Calculated properties

RaI4 (P-1, no. 2), (100) surface, 11.6 Å thick film by DFT-PBEsol => average nearest-neighbor distance 3.105 Å, slab thickness d between the centres of the outermost atoms 11.66 Å, shortest interatomic distance 2.867 Å
Zn3CaGe2 (C2/m, no. 12), (100) surface, 14.4 Å thick film by DFT (r2SCAN) => average nearest-neighbor distance 2.629 Å, slab thickness d between the centres of the outermost atoms 13.30 Å, shortest interatomic distance 2.475 Å
Ba3Sr2Pt, (100) film, about 9 Å thick (on the ordered crystal's own axes), with Rb for the outermost Ba by DFT-PBEsol => average nearest-neighbor distance 3.401 Å, thickness between the outermost atoms 7.747 Å, separation between a replacement atom and the closest atom in the rest of the thin film 3.236 Å
IrRu3 (P-6m2, no. 187), (11-20) surface, 4.0 Å thick film by DFT (r2SCAN) => average nearest-neighbor distance 2.457 Å, slab thickness d between the centres of the outermost atoms 2.483 Å, shortest interatomic distance 2.440 Å